Within CCSD(T) with measured sublimation enthalpies and rev-vdW-DF2's formation energy of the solid, the reaction 2 Ni(acac)2(g) + 7 AlI3(g) + 13/2 H2(g) → Ni2Al3(s) + 4 Al(acac)I2(g) + 13 HI(g) (acac: acetylacetonate) is found to have a heat of reaction at 298 K (ΔH) of -0.41 eV. Within PBEsol, the [112̄]-oriented open step edge on the (111) face of Pt (platinum) [Fm3̄m] (unreconstructed, one layer high, from the vicinal (354) surface with terraces 11.1 Å wide, for the Pt atom with 11 neighbours within 3.32 Å) is found to have a displacement Δz from the ideal bulk site along the outward normal of the vicinal surface of 0.12 Å, an average relative bond-length change Δd/d_bulk of 0.8 % and an occupied d-band center relative to the Fermi level of -3.06 eV. Mn_Si at the coincidence-site-lattice interface between Si-terminated NiSi₂(111) and O-terminated α-quartz SiO₂(0001) (substituting on the most open Si site, one solute atom per 0.88 nm², matched at 7:4 surface cells, rotated by 19.1°, SiO2 strained by 2.4% and 2.4%) was studied in r2SCAN (remark: not checked against measurements; an idealized interface, with no sites tried inside the SiO2; the partner has distorted), where its segregation energy from substitutional solution in the NiSi₂ bulk (negative when the solute is bound) equals 1.01 eV. Within harmonic transition-state theory on r2SCAN+rVV10//rev-vdW-DF2, the reaction Al(CH3CH(CH2)CH3)Cl2* → Al(CH3CH(CH2)CH3)Cl* + Cl* on Al/Cu-terminated η2-CuAl(001) (axes b < c < a) (remark: the same calculation in rev-vdW-DF2 missed its lab check on barriers) is found to have a base-10 logarithm of the forward reaction rate constant in s⁻¹ at 200 °C of 5.7, a base-10 logarithm of the forward reaction rate constant in s⁻¹ at 300 °C of 7.0, a base-10 logarithm of the forward reaction rate constant in s⁻¹ at 400 °C of 7.9, a log10 of the site-normalized backward rate constant in s⁻¹ at unit coverages, 300 °C of 10.0 and a log10 γ at 300 °C, γ = reaction probability per gas-surface collision of 0.0. An O atom (bonded to 1 In and 2 Zn; 3.46 Å from the defect) at an O vacancy holding one H (charge +1; as H on metal; the missing O was bonded to 3 In and 1 Zn; nearest metals In at 2.0 Å, Zn at 2.2 Å, In at 2.2 Å, In at 2.7 Å and Zn at 3.3 Å) in amorphous indium-zinc oxide (2:1 In:Zn) was studied in r2SCAN (remark: such values missed their lab check; a learned potential made the glass), where its electric quadrupole coupling constant C_Q of the O-17 nucleus equals 2.35 MHz and its asymmetry parameter of the nuclear quadrupole interaction equals 0.44. Within r2SCAN, Irᵢ in ZrN (zirconium mononitride) [Fm3̄m] (remark: not checked against measurements; it pushes an atom of N off its site) is found to have a solution energy of Ir relative to bulk Ir of 8.40 eV. Within rev-vdW-DF2, the reaction Al(acac)I* → AlI* + acac* on Al-terminated NiAl(100) (acac: acetylacetonate) is found to have an Al-O bond length in the transition state (breaking bond) of 2.61 Å, a TS imaginary mode frequency with a frozen slab (absolute value) of 26 cm-1, a q_Bader(ads) at the TS of -2.80 e and a ZPVE correction to the forward barrier height of 0.00 eV. Within HSE06, polar orthorhombic (Pca21) Hf₀.₅Zr₀.₅O₂ with Pr on 12.5% of the cation sites and compensating vacancies on 3.12% of the O sites (stress-free, one quasi-random Hf14Zr14Pr4O62 cell) (remark: not checked against measurements; 4f levels left out) is found to have a computed VBM–CBM gap (counting any defect levels) of 5.25 eV. An ordered monolayer of the silanetriol C12H28O3Si (O-H* + R-Si(OH)3 → O-Si(OH)2R* + H2O, R = dodecyl) on hydroxylated monoclinic-phase HfO₂ (1̄11) bearing 2.3/nm² terminal OH and 2.3/nm² bridging OH was studied in r2SCAN+rVV10 on rev-vdW-DF2 geometries (remark: not checked against measurements; the silanes aren't cross-linked; a small difference, which magnifies errors; at one density or more, protons moved, so the layer isn't quite the equation's product; at one density or more, includes a rearrangement of the surface), where its ΔE per added molecule (2.29 → 4.58 molecules/nm², ΔE < 0 favorable) equals -1.4 eV. Within HSEsol, the B_Si–Al_Si pair in hafnon (hafnium orthosilicate) (in its lowest form at each charge) (remark: not checked against measurements) is found to have a relaxation volume at charge -1, Fermi level at the top of the valence band of -0.9 Å^3 and a charge-state -1 relaxation volume, Fermi level pinned to the conduction band edge of -4.5 Å^3. A Ga atom (with a share of the trapped electrons; neighbours O at 1.87, 1.90 and 1.96 Å; nearest metal Zn at 2.71 Å; 2.79 Å from the defect) at interstitial H (charge -1; as a hydroxyl; nearest metals Zn at 2.3 Å, Ga at 2.4 Å, Ga at 2.5 Å, Ga at 2.7 Å and Ga at 2.8 Å) in amorphous gallium-zinc oxide (2:1 Ga:Zn) was studied in r2SCAN (remark: a learned potential made the glass; metals trap two of the electrons; includes a lasting rearrangement of the glass), where its gain ΔN_s in sphere-integrated s-state occupation, referenced to the same atom in the defect-free system equals 0.13. Within rev-vdW-DF2//r2SCAN+rVV10, the etch step CF3I(g) → CF3 (on 1 O) + I (on 1 Al), with the surface's O-Al and O-Al formed (CF3I breaking its C-I bond) on bare (0001)-oriented α-Al₂O₃ surface (1.37 nm² cell) (remark: not checked against measurements) is found to have an adsorption energy of the pre-reaction complex (negative if exothermic) of -0.58 eV and an energy of the product state with respect to the non-interacting reactants of -1.33 eV. Within HSE06, the Hᵢ–V_Al pair in zinc-blende aluminum arsenide (in its lowest form at each charge) (remark: it may have changed its form; not checked against measurements) is found to have a change in defect formation energy at -2% biaxial strain in the (001) plane, most favorable orientation, charge state -1, Fermi level at the VBM of -209 meV. A freestanding NW (wire axis ∥ [0001], D = 0.87 nm) of TaSi₂ (tantalum disilicide) [P6₂22] (27 atoms per repeat, as Ta9Si18) was studied in PBEsol on rescaled r2SCAN geometries (remark: partly reconstructed from the ideal cut), where its N(E_F) equals 0.521 states/(eV atom). Within r2SCAN+rVV10//rev-vdW-DF2, the decomposition of surface-bound CH₃CH₂OH to surface-bound CH₂CH₂OH and H on Mo(110) with 8.9 coadsorbed Cl atoms per nm² (1.12 nm² cell) (remark: the same calculation in rev-vdW-DF2 missed its lab check on clean surfaces' barriers; the layer rearranges into a higher form than its reference, and a lower one may exist; it binds differently on the clean surface) is found to have a ΔE_a,app (covered − clean), with gas-phase reference states of 1.82 eV. Within rev-vdW-DF2, N₂* ⟶ 2 N* on Mo₅Si₃(110) with Si termination is found to have a N···N distance in the TS, breaking bond of 1.69 Å, a TS imaginary mode frequency with a frozen slab (absolute value) of 531 cm-1, a q_Bader(ads) at the TS of -1.96 e and a ZPVE correction to the forward barrier height of -0.09 eV.